First-principles data

With r2SCAN meta-GGA, we obtain for F6GaLiPd in P-31c (+1% biaxial strain parallel to (0001)) a calculated electronic band gap of 0.00 eV. As measured, H2O (ice, P63/mmc) has an optical gap of 7.4 eV (ultraviolet absorption edge). Calculations on ice XI (H2O) with LAK yield a calculated electronic band gap of 5.62 eV. Calculations on Hf2MoN4Zr in P4mm (pressure: 6 GPa) with DFT (PBEsol) yield a calculated electronic band gap of 0.00 eV. Measurements on CSi (4H, P63mc) find a band gap of 3.26 eV (below 5 K). Calculations on CSi in Cm with HSE06@PBE yield a calculated electronic band gap of 3.04 eV. With DFT (PBE), we obtain for BaBiNaNbO6 in F-43m a calculated electronic band gap of 0.00 eV. With PBE+D3, we obtain for Ba2CaSi6 in P-3m1 a calculated electronic band gap of 0.00 eV. Calculations on Al2CoRu in I4/mmm ([100] axis strained by +2%, remaining dimensions unchanged) with revPBE yield a calculated electronic band gap of 0.00 eV. Calculations on a two-dimensional structure of MoSSe (uniaxial strain εyy = +1%, y in-plane and ⊥ shortest lattice vector) with DFT (PBE) yield a calculated electronic band gap of 1.66 eV. Calculations on CdZn5S4Se2 in P3m1 (-0.8% uniaxial strain along [1-100]) with HSE06@PBE yield a calculated electronic band gap of 2.24 eV. When unstrained LiNbO3 (R3c) is measured, the band gap is 4.0 eV (approximate value). With PBE0@PBE, we obtain for trigonal LiNbO3 ([11-20] axis strained by -3%, remaining dimensions unchanged) a calculated electronic band gap of 6.14 eV. With AM05, we obtain for perovskite RbMnF3 in Pm-3m (-2% biaxial strain in the (001) plane) a calculated electronic band gap of 2.73 eV. With DFT (PBEsol), we obtain for F12PdPtRb4 in R-3m a calculated electronic band gap of 1.63 eV.